| Formula | Space group | Functional | Result |
|---|---|---|---|
| AlAsS4 | I222 | r2SCAN+rVV10 shifted to the HSE06 gap | refractive index na at 589 nm 2.39; refractive index for 589 nm light polarised parallel to the b-axis 2.16; refractive index for 589 nm light polarised parallel to the c-axis 2.16 |
| Co3OF5 | P21 | r2SCAN+U shifted to the HSE06 gap | refractive index (589 nm, 38° from c) 1.74; refractive index for 589 nm light polarised parallel to the b-axis 1.96; refractive index at 589 nm for light polarized at 36° to a 2.00 |
| Hg₃O₂Cl₂ | P2₁/c | r2SCAN shifted to the HSE06 gap | refractive index at 589 nm for light polarized at 9° to a 2.45; refractive index (589 nm, nearly ⊥ ab plane) 2.49; refractive index for 589 nm light polarised parallel to the b-axis 2.50 |
| TlH₂PO₃Se | Cm | r2SCAN shifted to the HSE06 gap | refractive index (589 nm, 41° from c) 1.99; refractive index for 589 nm light polarised parallel to the b-axis 2.13; refractive index at 589 nm for light polarized at 24° to a 2.17 |
| Cr₂S₂ICl | Pmm2 | r2SCAN+rVV10 shifted to the HSE06 gap | refractive index na at 589 nm 3.10; refractive index for 589 nm light polarised parallel to the b-axis 3.24; refractive index for 589 nm light polarised parallel to the c-axis 2.79 |
| Na₂AgNiO₄ (sodium silver nickel oxide) | P2/m | r2SCAN+U shifted to the HSE06 gap | refractive index at 589 nm for light polarized at 3° to a 2.26; refractive index (589 nm, nearly ⊥ ab plane) 3.39; refractive index for 589 nm light polarised parallel to the b-axis 3.52 |
| CsAgCdBr₄ (cesium silver cadmium bromide) | P2₁/m | r2SCAN+rVV10 shifted to the HSE06 gap | refractive index for 589 nm light polarised parallel to the b-axis 1.89; refractive index at 589 nm normal to the bc plane 1.91; refractive index for 589 nm light polarised parallel to the c-axis 1.93 |
| KBaUS₄ (potassium barium uranium sulfide) | I4mm | r2SCAN+rVV10 shifted to the HSE06 gap | ordinary index no at 589 nm (E ⊥ c) 2.55; refractive index for 589 nm light polarised parallel to the c-axis 2.57 |
| potassium hexafluorotechnetate(IV) | P3̄m1 | r2SCAN shifted to the HSE06 gap | ordinary index no at 589 nm (E ⊥ c) 1.56; refractive index for 589 nm light polarised parallel to the c-axis 1.54 |
| FrZnCrF₆ (francium zinc chromium fluoride) | Imma | r2SCAN+U shifted to the HSE06 gap | refractive index na at 589 nm 1.56; refractive index for 589 nm light polarised parallel to the b-axis 1.54; refractive index for 589 nm light polarised parallel to the c-axis 1.56 |
| C₂₄H₂₀AlCl₄P | I4̄ | r2SCAN+rVV10 shifted to the HSE06 gap | ordinary index no at 589 nm (E ⊥ c) 1.85; refractive index for 589 nm light polarised parallel to the c-axis 1.77 |
| Ac2SeSF2 | P-3m1 | r2SCAN shifted to the HSE06 gap | ordinary index no at 589 nm (E ⊥ c) 2.26; refractive index for 589 nm light polarised parallel to the c-axis 2.31 |
| NaLaZr2O6 | Imm2 | r2SCAN shifted to the HSE06 gap | refractive index na at 589 nm 2.05; refractive index for 589 nm light polarised parallel to the b-axis 2.06; refractive index for 589 nm light polarised parallel to the c-axis 2.07 |
| K₂Zr₆O₁₃ (potassium zirconium oxide) | C2/m | r2SCAN shifted to the HSE06 gap | refractive index for 589 nm light polarised parallel to the b-axis 1.87; refractive index at 589 nm for light polarized at 4° to a 1.89; refractive index (589 nm, nearly ⊥ ab plane) 1.95 |
| La₃MnInS₇ (lanthanum manganese indium sulfide) | P6₃ | r2SCAN shifted to the HSE06 gap | ordinary index no at 589 nm (E ⊥ c) 2.59; refractive index for 589 nm light polarised parallel to the c-axis 2.62 |
| SrAl3CmO7 | Cmm2 | r2SCAN shifted to the HSE06 gap | refractive index na at 589 nm 1.77; refractive index for 589 nm light polarised parallel to the b-axis 1.74; refractive index for 589 nm light polarised parallel to the c-axis 1.75 |
| Li₂LaInO₄ (lithium lanthanum indium oxide) | I4̄2m | r2SCAN shifted to the HSE06 gap | ordinary index no at 589 nm (E ⊥ c) 1.96; refractive index for 589 nm light polarised parallel to the c-axis 1.99 |
| C₁₄H₁₀CdN₆Zn | Cccm | r2SCAN+rVV10 shifted to the HSE06 gap | refractive index na at 589 nm 1.66; refractive index for 589 nm light polarised parallel to the b-axis 1.55; refractive index for 589 nm light polarised parallel to the c-axis 1.72 |
| trimeric TcOF₄ | - | r2SCAN+rVV10 shifted to the HSE06 gap | ordinary index no at 589 nm (E ⊥ c) 1.77; refractive index for 589 nm light polarised parallel to the c-axis 1.71 |
| Rb3B6O10Br | R3m | r2SCAN shifted to the HSE06 gap | ordinary index no at 589 nm (E ⊥ c) 1.63; refractive index for 589 nm light polarised parallel to the c-axis 1.60 |
| Sr₃PdAs₂ (strontium palladium arsenide) | Pnma | r2SCAN+rVV10 shifted to the HSE06 gap | refractive index na at 589 nm 3.54; refractive index for 589 nm light polarised parallel to the b-axis 3.48; refractive index for 589 nm light polarised parallel to the c-axis 3.77 |
| CoMn₃(PO₄)₄ | Pm | r2SCAN+U shifted to the HSE06 gap | refractive index at 589 nm for light polarized at 27° to a 2.02; refractive index for 589 nm light polarised parallel to the b-axis 2.10; refractive index (589 nm, 27° from c) 2.12 |
| BaGdCl₅ (barium gadolinium chloride) | C2/c | r2SCAN+rVV10 shifted to the HSE06 gap | refractive index (589 nm, 43° from c) 1.83; refractive index at 589 nm for light polarized at 46° to a 1.86; refractive index for 589 nm light polarised parallel to the b-axis 1.86 |
| RbCeMnS₃ (rubidium cerium manganese sulfide) | Cmcm | r2SCAN+rVV10 shifted to the HSE06 gap | refractive index na at 589 nm 2.14; refractive index for 589 nm light polarised parallel to the b-axis 1.96; refractive index for 589 nm light polarised parallel to the c-axis 2.14 |